First-principles data

Within ωB97M-V//ωB97X-D3(BJ), the gas-phase dissociative electron attachment e⁻ + SnCl3(NH2) → SnCl2(NH2) + Cl⁻ (remark: not checked against measurements) is found to have a thermochemical threshold energy at 0 K of 0.03 eV.
the gas-phase dissociative electron attachment e⁻ + Si(vinyl)F3 → SiF3 + C2H3⁻ was studied in PBE0-D3(BJ)//ωB97X-D3(BJ) (remark: not checked against measurements), where its thermochemical threshold energy at 0 K equals 3.94 eV.
the gas-phase dissociative electron attachment e⁻ + IrCp(CO)(N2) → IrCp(N2)⁻ + CO was studied in B2GP-PLYP-D3(BJ)//ωB97X-D3(BJ) (remark: not checked against measurements), where its thermochemical threshold energy at 0 K equals 1.55 eV.
Within r²SCAN-D4//ωB97X-D3(BJ), the gas-phase dissociative electron attachment e⁻ + Zn(OH)(iPr-amd) → Zn(OH)⁻ + iPr-amd (iPr-amd: N,N'-diisopropylacetamidinato) (remark: not checked against measurements) is found to have a thermochemical threshold energy at 0 K of 2.07 eV.
Within PBE0-D3(BJ)//ωB97X-D3(BJ), the gas-phase dissociative electron attachment e⁻ + SnH2Et → SnHEt⁻ + H (remark: not checked against measurements) is found to have a thermochemical threshold energy at 0 K of 0.98 eV.
Within PBE0-D3(BJ)//ωB97X-D3(BJ), electron ionization of gaseous Mo(CO)₄(PF₃) with neutral loss of Mo(CO)₃(PF₃) to leave CO⁺ and 2 free electrons (remark: not checked against measurements) is found to have a thermochemical threshold energy at 0 K of 15.71 eV.
the gas-phase dissociative electron attachment e⁻ + SbH2(SiMe3) → SbH2 + SiMe3⁻ was studied in ωB97M-V//ωB97X-D3(BJ) (remark: not checked against measurements), where its thermochemical threshold energy at 0 K equals 1.73 eV.
the gas-phase ion-pair formation e⁻ + SiF3(OAc) → SiF3⁻ + OAc⁺ (rearranged) + e⁻ was studied in B2GP-PLYP-D3(BJ)//ωB97X-D3(BJ) (remark: not checked against measurements), where its thermochemical threshold energy at 0 K equals 10.64 eV.
Within CCSD(T)//ωB97X-D3(BJ), the gas-phase dissociative electron attachment e⁻ + Al(allyl)Me2 → AlMe2⁻ + allyl (remark: not checked against measurements) is found to have a thermochemical threshold energy at 0 K of 1.97 eV.
Within B2GP-PLYP-D3(BJ)//ωB97X-D3(BJ), the gas-phase dissociative ionization e⁻ + CrO2H(OiPr) → CrO2(OiPr) + H⁺ + 2 e⁻ (remark: not checked against measurements; the double hybrid and the other functionals disagree; spin-contaminated) is found to have a thermochemical threshold energy at 0 K of 18.30 eV.
Within r²SCAN-D4//ωB97X-D3(BJ), the gas-phase ion-pair formation e⁻ + MeN=CH2 → CH3NCH⁺ + H⁻ + e⁻ (parent molecule: N-methylmethanimine) (remark: not checked against measurements) is found to have a thermochemical threshold energy at 0 K of 9.72 eV.
Within PBE0-D3(BJ)//ωB97X-D3(BJ), the gas-phase dissociative electron attachment e⁻ + Al(CH2tBu)Cl2 → AlCl2 + CH2tBu⁻ (remark: not checked against measurements) is found to have a thermochemical threshold energy at 0 K of 3.33 eV.